According to r²SCAN, ordered GaTa0.25Nb0.75O4 (C2) has an energy of mixing from GaTaO4 and GaNbO4 in the P2/c structure of -0.165 meV/atom.